DFT results

Σ5 (310)[001] symmetric tilt GB in CsCl-type RuAl with Al on Ru sites, solute coverage 1.18 atoms/nm² / DFT-PBEsol (remark: not checked against measurements) / most-stable-site segregation energy, bulk RuAl same-site reference, negative when bound -1.20 eV
reaction AlH2(Me-amd)* → AlH(Me-amd)* + H* on Rh(111), Me-amd: N,N'-dimethylacetamidinate / RPBE//rev-vdW-DF2 (remark: this method puts whole depositions too far uphill; a bond is so stretched that an adsorbate may be little more than its pieces) / energy change of the surface reaction, each species adsorbed on its own -0.06 eV